First-principles data

Compound & System & Functional & Remark & (-1/-2) charge transition level above the VBM of 4H-SiC [eV] \\
\hline
interstitial C atom close to the interface between SiO2 and 4H-SiC(1-100) & at a depth of 1.0 Å in amorphous SiO2 from interface 2, first shell of 1 C + 3 Si for defect charge +2 and 1 C + 2 Si for -2 & HISS & one site in one model; one charge is only metastable; not converged with the cell's size; its depth differs with its charge; the same calculation in HSE06 missed its lab check & 4.23 \\